* Cl at the Σ5 (310)[001] symmetric tilt grain boundary in bcc Mo, substituting for Mo, 3.19 solute atoms per nm²: DFT (r2SCAN) shortest Cl-Mo distance 2.37 Å, Bader charge of the Cl solute -0.83 e, expansion normal to the boundary, relative to the clean one -0.05 Å